First-principles data

According to HSE06 on r²SCAN geometries, an O atom (neighbours Zn at 1.98 Å (which has 4 O), In at 2.08 Å (5 O), In at 2.13 Å (5 O), In at 2.54 Å (4 O); 3.09 Å from the defect) at an O vacancy (charge 0; the missing O was bonded to 3 In; nearest metals In at 1.9 Å, In at 2.0 Å, In at 2.1 Å, Zn at 2.9 Å and Ga at 3.4 Å) in amorphous InGaZnO4 quenched at 3 K/ps (remark: such values missed their lab check; a learned potential made the glass) has a quadrupole coupling C_Q of ¹⁷O of -2.96 MHz and a field-gradient asymmetry η of 0.60.